| Compound | Space group | System | Method | Remark | Result |
|---|---|---|---|---|---|
| NpLi₂Na₂O₅ | Cm, no. 8 | (010) surface plane, 9.0 Å thick | HSE06 hybrid DFT | - | ionization energy 5.4 eV |
| Ga2Al3PSb3As | C2 | - | r2SCAN meta-GGA | - | orientationally averaged effective hole mass (harmonic average) 0.187 m_0; mixing energy relative to Ga₂Al₃PAs₄ and Ga₂Al₃PSb₄ in the Imm2 structure 11.26 meV per atom |
| BiAs₃Se₆ | P2₁/m, no. 11 | - | HSE06 hybrid DFT | doubtful: it includes the strain energy of another functional's geometry | formation enthalpy -0.1 eV atom⁻¹ |
| CsSnF3 | Pnma | (010) surface, 6.8 Å film | r2SCAN meta-GGA | - | theoretical lowest direct band-gap energy E_dir 3.021 eV |